CaIrGaAl(11-20) (space group R3m), 17.1 Å film / r²SCAN / density of states within about 0.2 eV of the Fermi level 0.497 states/eV per atom
ZrPtPd2 (space group P4/mmm) / GGA-PBEsol / volume 15.7 Å³/atom